At the hybrid DFT (HSE06) level, monoclinic VB3 in C2/m, #12 shows a formation energy of -0.58 eV per atom.

At the DFT (r2SCAN) level, tetragonal MnCu2Ga3 in P4/mmm, #123 (remark: doubtful) shows a volume of 13.5 Å³ per atom.

According to hybrid DFT (HSE06), a neutral interstitial oxygen atom (O(i)) in trigonal Li2TiN2 in P-3m1, #164 (45-atom cell) has a calculated widest gap near the Fermi level of 1.486 eV and a calculated gap between filled and empty levels of 0.000 eV.

According to MS-B86bl, a (11-20) slab of rhombohedral CdGaAsS in R3m, #160 (12.1 Å film) has an ionization energy of 5.34 eV.

At the DFT (PBEsol) level, iron substituting for ruthenium (Fe(Ru)) (4-fold site) in monoclinic Y3Ru3Ga8 in C2/m, #12 (1 in 6) shows a density of states within about 0.4 eV of the Fermi level of 0.584 states/eV per atom, a spin polarisation near the Fermi level of -11.77 %, a net spin moment of the cell of 2.318 μB and a largest spin moment on one atom of 2.233 μB.

According to HSE12s, a (100) slab of orthorhombic Cd3Zn2S5 in Imm2, #44 (5.9 Å film) has an ionization energy of 6.62 eV.

According to WC, the (100) surface of GaAl2P2Sb in I-4m2 (8.0 Å film) (remark: doubtful: it includes the strain energy of another functional's geometry) has a surface energy of 0.73 J/m².

According to evGW@r2SCAN, orthorhombic AlGaSiO5 in Cmc21, #36 has a calculated band gap of 7.54 eV.